Calculated properties

When the reaction O-Hf(C5H5)(NMe2)2* + H2O + H2O → O-Hf(C5H5)(NMe2)(OH)* + HNMe2 + H2O (co-reactant's ligand exchange; following O-H* + HfCp(NMe2)3 → O-Hf(C5H5)(NMe2)2* + HNMe2; the grafted Hf is bonded to one O of the surface) on low-cristobalite SiO₂(101) with 4.9 single silanol groups per square nanometre (1.63 nm² surface cell) is calculated with HSE06-D3(BJ)//r2SCAN+rVV10 (remark: not checked against measurements), the co-adsorption energy of both molecules before reaction (negative if bound) is -0.48 eV, the reaction energy (from the separated reactants to the separated products) is -0.51 eV, the reaction energy (from the separated reactants to the separated products, at the best site found) is -0.60 eV, the reaction energy (from the separated reactants to the adsorbed products, before desorption) is -1.32 eV and the desorption energy of both gaseous products is 0.81 eV.